Within rVV10, PtMn5 (space group Cmmm) is found to have a calculated energy gap of 0.00 eV.